An I atom (in H2IO3Si; bonded to Si; accepting an H bond from O) of the adsorbed product of the step O-SiH2I* + O3 → O-SiHI(OOOH)* (earlier: SiH2I2 binds at O-H and loses I as HI) on silanol-terminated SiO₂ (α-cristobalite, (101) face) with 4.9 single ≡Si–OH sites per nm² (at a coverage of 0.61/nm²) was studied in r²SCAN on r²SCAN+rVV10 geometries (remark: the product may have lower forms), where its Bader charge of I (ground state) equals -0.58 e, its Bader charge of I (with the core hole, counting its charge) equals 0.14 e and its adsorbate's gain of Bader electrons with the core hole (which overstates the charge transfer) equals 0.11.

An I atom (in I2Si; bonded to Si) of reacted SiI4 (split into I2Si (on Co and Si) and 2 × I (on Co and Si)) on CoSi₂(111) without adsorbates, its outer trilayer consisting of one Co plane between two Si planes (at a coverage of 0.91/nm²) was studied in r²SCAN on r²SCAN+rVV10 geometries (remark: other products may be lower), where its Bader charge of I (ground state) equals -0.49 e, its Bader charge of I (with the core hole, counting its charge) equals 0.01 e and its adsorbate's gain of Bader electrons with the core hole (which overstates the charge transfer) equals 0.84.